optB88-vdW//rev-vdW-DF2 run on MoCl₄* dissociation to MoCl₃* + Cl* on NH/Mo(110) with 7.1 NH species/nm², simulation cell of 1.12 nm² in the surface plane (remark: the same calculation in rev-vdW-DF2 missed its lab check on clean surfaces' barriers; the layer rearranges into a higher form than its reference, and a lower one may exist; it may split as it lands; the layer has a lower arrangement that the search missed; the search may have missed a lower arrangement of the layer) finished: barrier height from the adsorbed reactant to the transition state = 0.33 eV
HISS run on beta-trisilicon tetranitride, B_{Si}-Vac_{N} associate, N site in a shell of 3 Si, mean radius 1.73 Å, charge states 0 and -1 with net moments of 0 μB and 1 μB respectively (remark: one charge is never the lowest (negative U); such barriers missed their lab check, and real ones can be far lower) finished: Marcus electron-capture barrier, q = 0 = 0.02 eV
PBEsol run on amorphous InGaZnO4 with 6.9 OH per nm², band of the W-F stretch of F bonded to W (the lower in wavenumber of 2 such; one mode per cell) at the reacting site after the step O-H* + O-WF5* → (O)2WF4* + HF (earlier: WF6 binds at O-H and loses F as HF), 1.2 nm² cell (remark: one small patch, and a learned potential made the glass; the product may have lower forms) finished: ⟨d⟩ of the stretching bonds = 1.906 Å
PBEsol on r²SCAN geometries run on excess Si atom in non-crystalline Ta₃₆Si₁₄N₅₀, atom relaxed after insertion at the largest voids, unweighted mean over sites (remark: the same calculation in r2SCAN missed its lab check; a learned potential made the glass; some hops don't start from their lowest state; the glass settled further at some sites; an estimate, as the glass settled further at some sites; single hops understate the barrier to diffusion) finished: E_sol(TS) of the lowest-barrier hop, ref. bulk Si = 1.40 eV
r²SCAN+rVV10 run on bare Pd(111), surface Pd atom (bonded to 9 Pd, and to Cl of the adsorbate; 0.1 Å above the adsorbate-free surface's top heavy atom; one of 3 alike) beside intact adsorbed HfCl4, coverage 0.95 per nm² finished: minimum bond distance r_min(Pd–Pd) = 2.74 Å, largest bond length d(Pd–Pd) = 2.82 Å, palladium–chlorine bond distance to the adsorbate = 2.43 Å
r2SCAN run on amorphous form of In₂O₃, O atom (bonded to 3 In; 3.79 Å from the defect) at an O vacancy holding one H (charge -1; as H on metal; the missing O was bonded to 3 In; nearest metals In at 1.7 Å, In at 1.9 Å, In at 2.2 Å, In at 3.3 Å and In at 3.7 Å) (remark: not checked against measurements; a learned potential made the glass; the structure isn't a minimum in HSE06; it may ionize in a larger cell; metals trap two of the electrons, and in HSE06 such forms are almost never as stable as charge +1; without the cell's charged background, about 0.2 eV higher per unit of positive charge; with the core hole its sign may differ) finished: O 1s binding energy shift in the initial-state approximation, relative to the O mean in the pristine film = -0.29 eV, initial-state O 1s core-level shift (CLS) from the same atom's binding energy in the pristine structure = -0.31 eV
TASK on r²SCAN geometries run on Sn-doped diamond (Fd-3m) with [Sn] = 5.5×10²¹ cm⁻³ (3.12 at.% on C sites), without spin-orbit coupling, periodic arrangement of neutral dopant atoms, undoped bulk r2SCAN cell dimensions (remark: not checked against measurements) finished: conduction electron group velocity as a fraction of the undoped band's at the filling level for one electron per dopant atom, corrected for folding by the dopant superlattice = 0.93, fraction of spectral weight remaining in the unfolded conduction band at the one-electron-per-dopant filling level = 78 %, fraction of conduction-band weight on tin at the level one electron per dopant would fill to = 7.2 %, projection of the pristine host conduction band onto the atom the dopant replaces, at the Fermi energy assuming one electron per dopant = 3.1 %
HSE06 ΔSCF on r²SCAN geometries run on rhombohedral lanthanum aluminium oxide, Si_{Al}-Hᵢ associate, charge 0, atom: Al with 1 H at 1.82 Å and 6 O at 1.86 to 2.34 Å, 1.8 Å from the defect (remark: such values missed their lab check, which had only other elements) finished: E_B(Al 2p) − E_B(Al 2p, perfect crystal) = 0.13 eV
r2SCAN run on amorphous In-Ga oxide (In:Ga = 2:1), O atom (bonded to 3 In; 3.59 Å from the defect) at interstitial H (charge -1; as a hydroxyl; nearest metals In at 2.4 Å, In at 2.5 Å, In at 2.5 Å, In at 2.6 Å and Ga at 3.0 Å) (remark: such values missed their lab check; a learned potential made the glass; metals trap two of the electrons, and in HSE06 such forms are almost never as stable as charge +1; includes a lasting rearrangement of the glass; the sign means little, as η is near 1) finished: ¹⁷O C_Q = 2.43 MHz, quadrupolar asymmetry parameter η_Q = 0.97
PBEsol (partly with r²SCAN force constants) + T-matrix and Boltzmann transport run on rock-salt magnesium monoxide, vanadium dopant on a magnesium site, q = +1, S = 2/2, without phonon–carrier scattering, n_def = 1×10²⁰ cm⁻³ (remark: the same calculation in r2SCAN missed its lab check on dopants that give free carriers; the defect's scattering is probably a little low; leaves out scattering by the defect's spin or reorientation; sensitive to a small gap between the defect's levels) finished: 200 K lattice thermal conductivity = 72.7 W/m-K, 400 K lattice thermal conductivity = 35.2 W/m-K, 600 K lattice thermal conductivity = 22.5 W/m-K
r²SCAN-D4//ωB97X-D3(BJ) run on the gas-phase dissociative ionization e⁻ + Me2NNH2 → NMe2⁺ (rearranged) + NH2 + 2 e⁻, parent molecule: 1,1-dimethylhydrazine finished: 0 K thermochemical limit for the reaction = 8.23 eV
HSE06 run on beta-gallium sesquioxide in C2/m, S_{O}-Zn_{Ga} associate, charge 0, spin 1/2, on the Ga site with 4 O at a mean 1.84 Å and the O site with 3 Ga at a mean 1.91 Å, about Cs symmetry, nucleus: O with 4 Ga at 1.88 to 2.10 Å, 2.96 Å from the atom with the most spin, mean of 2 alike (remark: this charge is never the stable one) finished: a_iso(¹⁷O) = -3.55 MHz, uniaxial hyperfine constant b of the oxygen-17 nucleus (A∥ = a + 2b) = -3.48 MHz, eQV_zz/h at the ¹⁷O nucleus = -2.65 MHz, electric field gradient asymmetry parameter = 0.14, Voronoi spin population of the atom = 0.019 electrons, integrated s spin density inside the atomic PAW sphere = 0.001 electrons